DFT results

Compound & Space group & System & Functional & Remark & Result \\
\hline
CsRhS2 & R3m & - & optB88-vdW & - & elastic Debye temperature 301.2 K \\
monoclinic manganese metagermanate & - & spins ferromagnetic & r2SCAN & - & net magnetic moment 1.0 μB/atom \\
nickel & Fm$\bar{3}$m & +1.5% uniaxial strain along [111], other dimensions held & MEAM (force field) & - & energy relative to the unstrained cell 2.688 meV/atom; uniaxial stress, positive in tension 5.167 GPa \\
CoPb2 & C2/m & - & PBEsol & - & formation energy 0.3 eV/atom \\
ordered Al$_{0.5}$In$_{0.5}$N & P2$_1$/m & - & v2-sregTM & - & density of states within about 0.2 eV of the Fermi level 0.199 states/eV per atom \\
BiInSe2Te & R-3m & - & r2SCAN+D3(BJ) & - & formation energy -0.4 eV/atom \\
Al3 B1 N6 Sc2 & R3 & +3% biaxial strain in the (0001) plane & HSE06 & - & mean electron effective mass 0.90 m_e \\
N4 Sc3 Zr2 & R$\bar{3}$m & - & PET-OMAD-S (machine-learned potential) & - & volume 13 Å³/atom \\
Mo8 Ta1 & I4/mmm & at 1.5 GPa & r2SCAN & - & change in volume -0.560 % \\
Fe1 Mg4 S1 Te4 & I$\bar{4}$ & - & PET-OMat-S (machine-learned potential) & - & shear modulus (Hill average) 14.05 GPa; Young's modulus (Hill average) 37.57 GPa; elastic constant C11 53.51 GPa; elastic constant C12 29.10 GPa; elastic constant C13 32.61 GPa; elastic constant C33 50.65 GPa \\
Al1 Mg3 Zr4 & P4/mmm & - & MS-B86bl & - & formation energy 0.0 eV/atom \\
Fe2 Ni6 Pd1 & C2/m & - & PBEsol & - & formation energy 0.0 eV/atom \\
La2 Mn2 O5 & Pbam & on the lattice of La2Cu2O5 & PBEsol & - & calculated band gap 0.0 eV \\
MgHg2Zn3Te6 & Pmm2 & at 3 GPa & GLLB-SC & - & hole mass (harmonic mean over directions) 0.225 m_e \\
NbFe3 & Pm-3m & - & r2SCAN & doubtful & elastic constant C11 26.00 GPa; elastic constant C12 275.6 GPa; elastic constant C44 -139.2 GPa \\
Al3 Co2 Nb3 & P$\bar{6}$2m & - & r2SCAN+rVV10 & - & formation energy -0.3 eV/atom \\